Compound, Space group, Case, Method, Result
Na4IrO5, P-1, 193Ir Mössbauer spectrum, r²SCAN, isomeric shift of iridium referred to Ir metal 0.79 mm/s
Rb₂La₂IrO₇ (rubidium lanthanum iridium oxide), "R-3c, No. 167", 193Ir Mössbauer parameters, r²SCAN, isomeric shift of iridium referred to Ir metal 1.03 mm/s
Zr-Ir-Zn compound Zr₄IrZn₃, "Pmmm, No. 47", 193Ir Mössbauer parameters, r²SCAN, isomeric shift of iridium referred to Ir metal 1.88 mm/s
BiCdIrO₆ (bismuth cadmium iridium oxide), "P-31c, No. 163", 193Ir Mössbauer parameters, r²SCAN, isomeric shift of iridium referred to Ir metal 0.64 mm/s
Ni-Ir-Zn compound Ni₅Ir₂Zn, "Fmm2, No. 42", 193Ir Mössbauer parameters, r²SCAN, isomeric shift of iridium referred to Ir metal 0.90 mm/s
Sr3CoIrO6, C2/c, 193Ir Mössbauer spectrum, r²SCAN, isomeric shift of iridium referred to Ir metal -0.79 mm/s
La₂IrBr (lanthanum iridium bromide), "R-3m, No. 166", 193Ir Mössbauer parameters, r2SCAN+rVV10, isomeric shift of iridium referred to Ir metal 3.75 mm/s
La-Ni-Ir compound La₂NiIr₃, "R-3m, No. 166", 193Ir Mössbauer parameters, r²SCAN, isomeric shift of iridium referred to Ir metal 1.16 mm/s
Zr-Ir-Cu compound Zr₄IrCu, "P4/mmm, No. 123", 193Ir Mössbauer parameters, r²SCAN, isomeric shift of iridium referred to Ir metal 1.58 mm/s
Cs2RbIrCl6, Fm-3m, 193Ir Mössbauer spectrum, r2SCAN+rVV10, isomeric shift of iridium referred to Ir metal -1.99 mm/s; Ir quadrupole splitting 0.00 mm/s
La3IrZn3, C2/m, 193Ir Mössbauer spectrum, r²SCAN, isomeric shift of iridium referred to Ir metal 1.76 mm/s
Hf2Ni2Ir, P4/mbm, 193Ir Mössbauer spectrum, r²SCAN, isomeric shift of iridium referred to Ir metal 0.46 mm/s
Ca-Ir-In compound Ca₄IrIn, "P-1, No. 2", 193Ir Mössbauer parameters, r²SCAN, isomeric shift of iridium referred to Ir metal 1.82 mm/s
Ba6IrP2I3, C2/m, 193Ir Mössbauer spectrum, r2SCAN+rVV10, isomeric shift of iridium referred to Ir metal 3.23 mm/s
Zr3Ir2Sn3, P-62m, 193Ir Mössbauer spectrum, r²SCAN, isomeric shift of iridium referred to Ir metal 0.78 mm/s
Ir-Pt-Zn-Ga compound IrPtZnGa, "F-43m, No. 216", 193Ir Mössbauer parameters, r²SCAN, isomeric shift of iridium referred to Ir metal -1.24 mm/s; Ir quadrupole splitting 0.00 mm/s
Sc-Ir-Al compound ScIrAl, "Pnma, No. 62", 193Ir Mössbauer parameters, r²SCAN, isomeric shift of iridium referred to Ir metal 1.13 mm/s
Ti-Ir-Zn compound Ti₃Ir₂Zn, "P-3m1, No. 164", 193Ir Mössbauer parameters, r²SCAN, isomeric shift of iridium referred to Ir metal 2.13 mm/s
CuIrS₂ (copper iridium sulfide), "C2/m, No. 12", 193Ir Mössbauer parameters, r²SCAN, isomeric shift of iridium referred to Ir metal -0.69 mm/s
Mg-Ir-Bi compound Mg₂IrBi, "P4/mmm, No. 123", 193Ir Mössbauer parameters, r²SCAN, isomeric shift of iridium referred to Ir metal -0.11 mm/s
CaIrPdGe₂ (calcium iridium palladium germanide), "I-4m2, No. 119", 193Ir Mössbauer parameters, r²SCAN, isomeric shift of iridium referred to Ir metal -0.51 mm/s
BaIr₂AsP, "I4mm, No. 107", 193Ir Mössbauer parameters, r²SCAN, isomeric shift of iridium referred to Ir metal -0.65 mm/s
SrLa2Ir, R3m, 193Ir Mössbauer spectrum, r²SCAN, isomeric shift of iridium referred to Ir metal 3.74 mm/s
NiIr₂Ge₄ (nickel iridium germanide), "C2/m, No. 12", 193Ir Mössbauer parameters, r²SCAN, isomeric shift of iridium referred to Ir metal -0.14 mm/s